With MACE-MPA-0 (machine-learned potential), we obtain for Sn2PbSi [C2/m] an elastic Debye temperature of 130.1 K.

Calculations on HfZrMoNi [P4mm] with PBEsol yield an elastic Debye temperature of 297.1 K.

With PBEsol, we obtain for MgScCuZn [F-43m] an elastic Debye temperature of 391.8 K.

With PBEsol, we obtain for MgYRhCu [F-43m] an elastic Debye temperature of 262.7 K.

With MACE-MPA-0 (machine-learned potential), we obtain for SrCdCu4O6 [Pmm2] an elastic Debye temperature of 303.6 K.

Calculations on Mg2CdZnTe4 [P-4m2] with WC yield an elastic Debye temperature of 171.3 K.

With PET-OMat-S (machine-learned potential), we obtain for InGaNAs [Pmn21] an elastic Debye temperature of 343.5 K.

Calculations on AgAlSiS4 [I-4] with PBEsol yield an elastic Debye temperature of 296.1 K.

Calculations on Nb2WCN2 [Amm2] with HSE06 yield an elastic Debye temperature of 735.0 K.

Calculations on Ga4PBiSb2 [Pmm2] with LDA yield an elastic Debye temperature of 266.6 K.

Calculations on CsAuS3 [C2/c] with PBEsol yield an elastic Debye temperature of 122.9 K.

With PBEsol, we obtain for CsRb2RhF6 [R-3] an elastic Debye temperature of 168.4 K.

Calculations on Li2MgCl4 [Cmmm] with PET-OMat-S (machine-learned potential) yield an elastic Debye temperature of 309.0 K.

With BLYP, we obtain for Rb2AsBr5 [I4mm] an elastic Debye temperature of 100.9 K.

Calculations on Mo3B4 [Immm] with PBEsol yield an elastic Debye temperature of 752.9 K.

Calculations on YScInN3 [Imm2] with PBEsol yield an elastic Debye temperature of 577.8 K.

With PBEsol, we obtain for PtAg5 [Cmmm] an elastic Debye temperature of 246.6 K.

Calculations on Ra2YAsO6 [Fm-3m] with PBEsol yield an elastic Debye temperature of 439.9 K.

Calculations on In3Al2As5 [Imm2] with PET-MAD-S 1.6+D3(BJ) (machine-learned potential) yield an elastic Debye temperature of 277.9 K.

With PBEsol, we obtain for MgCdHgSe3 [P-4m2] an elastic Debye temperature of 177.9 K.

Calculations on Pt5Cd [Cmmm] with PBEsol yield an elastic Debye temperature of 259.2 K.

With PBEsol, we obtain for Cs2Li2SeTe [P4mm] an elastic Debye temperature of 169.0 K.

Calculations on Sr2Mg2SeS3 [Pmm2] with PET-OMat-S (machine-learned potential) yield an elastic Debye temperature of 311.4 K.

With PBEsol, we obtain for V4C3 [Cmmm] an elastic Debye temperature of 841.3 K.